First-principles data

Formula  Space group  Method  Remark  Result
RbTl2YCl6  R3  r2SCAN shifted to the HSE06 gap+SOC  -  threshold energy for direct absorption of 1 per micrometer 4.99 eV; calculated optical absorption onset relative to E_g 0.12 eV; threshold energy for direct absorption of 10 per micrometer 5.11 eV; direct absorption coefficient at 589 nm 0.00 per μm; ideal solar cell efficiency for a 0.5 μm thick absorber with direct absorption only 0.0 %
monoclinic Tl4ThTe4  No. 12  r2SCAN+rVV10  -  principal EFG component V_zz at the Th site 8.21 ×10²¹ V/m²; η_Q(Th) 0.95; Th quadrupolar coupling constant C_Q (absolute value) 618 MHz; highest NQR transition frequency for Th 165 MHz
Ti4Cu3Zn2  C2/m  DFT (r2SCAN)  -  average Bader volume of Ti 11.7 Å3; average Bader volume of Cu 16.4 Å3; average Bader volume of Zn 16.8 Å3
tetragonal SrMnAs2  No. 129  DFT (r2SCAN)  -  ΔH_f -0.9 eV/atom
Y4MgS7  Cm  DFT (r2SCAN)  -  effective mass of holes at 2° to the ab-plane normal 0.35 mₑ; m* of holes at 2° from the a-axis 1.5 mₑ; m_h* along b 2.3 mₑ
orthorhombic Ag3Au  No. 47  DFT (r2SCAN)  -  unscreened Drude plasma frequency ħω_p 8.47 eV; minimum unscreened plasma energy over polarizations 8.10 eV; −ε′/ε″ (633 nm) 7.5; solar absorptance α_s (opaque) 12 %; daylight transmission at 10 nm thickness 60 %; hyperbolic bandwidth 0.00 eV
Cu3Mo2O8(OH)2  P21/c  r2SCAN+U  -  number of electrons in occupied 1s states per H atom 0.3; occupied H 1s band centre relative to the VBM -6.37 eV
C18H33N3O5  P1  r2SCAN+rVV10  -  conduction-band density-of-states effective mass 7.5 mₑ; conduction band effective density of states N_c at 300 K 5.1e+20 cm^-3; energy offset of the second conduction band from the first 0.01 eV; effective hole mass 10 mₑ; effective hole mass for density of states calculations 8.0 mₑ; effective density of states at the valence band edge at 300 K 5.7e+20 cm^-3
orthorhombic TbPtAl  No. 62  DFT (r2SCAN)  -  ε_2^inter(3 eV) 11; ε_2^inter(5 eV) 7.2
rhombohedral RuNb3(PO4)6  No. 146  DFT (r2SCAN)  -  valence-band separation E_v1 − E_v2 within the VBM spin channel 0.00 eV; energy spacing ΔE between the α- and β-spin valence-band tops 0.40 eV
triclinic Ba2Ir7O18  No. 2  DFT (r2SCAN)  -  largest spin magnetic moment in an atom-centered sphere 0.32 Bohr magnetons
Cs2RbPaSe4  P2/m  hybrid DFT (HSE06)  -  calculated minimum vertical gap between the valence and conduction bands 2.37 eV; calculated energy gap including spin-orbit interaction 1.97 eV; calculated lowest direct energy gap with spin–orbit effects 2.13 eV
triclinic Ti2Ta4V  No. 2  DFT (r2SCAN)  -  ⟨q_Bader⟩(Ti) 0.88 e; ⟨q_Bader⟩(Ta) -0.47 e; ⟨q_Bader⟩(V) 0.11 e
monoclinic K2Sc2NpSe6  No. 12  r2SCAN+rVV10  -  V/N 29 Å³/atom
Yb2Co12P7  P-6  DFT (r2SCAN)  -  volume dependence of the magnetic moment, ∂ln m/∂ln V 1.20; bulk modulus of elasticity 195 GPa
triclinic SmMn(SeO3)2Cl  No. 2  r2SCAN+U  4f levels left out  ΔE_hull 0.0 meV atom⁻¹; density 4.71 g/cm^3; total moment (4f moments not included) 5 μB per formula unit